First-principles data

1. β-cuprous iodide (space group P-3m1): HSE06+D3 formation energy per atom -0.26 eV atom⁻¹ [experimental value: CuI (marshite, F-43m): formation enthalpy -67.8 kJ/mol (298 K)]
2. RbBiO$_3$ (space group Pm-3m): linear response in PBEsol λ$_e$-ph 1.15